Simulation summary

- Ba3 O9 Sc4 (space group R-3m), O interstitial (Oᵢ), in the growth that favours it most: r2SCAN with HSE06 band edges (remark: further charges may be stable) formation energy with Fermi level at valence band top (charge +2) 1.17 eV